Simulation summary

formula & case & functional & remark & electron-impact ionisation rate coefficient for Maxwellian electrons at kT = 2 eV [m³/s] & electron-impact ionisation rate coefficient for Maxwellian electrons at kT = 3 eV [m³/s] & electron-impact ionisation rate coefficient for Maxwellian electrons at kT = 5 eV [m³/s] & electron-impact ionisation rate coefficient for Maxwellian electrons at kT = 10 eV [m³/s] \\
\hline
gaseous WF3Cl2 & name: dichlorotrifluorotungsten & binary-encounter-Bethe (BEB) theory on Hartree-Fock orbitals with an ωB97M-V threshold & not checked against measurements; Hartree-Fock's electronic state may differ from DFT's & 1.2e-16 & 1.2e-15 & 9.7e-15 & 6.2e-14 \\
gaseous RuI3 & name: ruthenium triiodide & binary-encounter-Bethe (BEB) theory on Hartree-Fock orbitals with an ωB97M-V threshold & not checked against measurements; Hartree-Fock's electronic state may differ from DFT's & 8.9e-16 & 6.6e-15 & 3.8e-14 & 1.7e-13 \\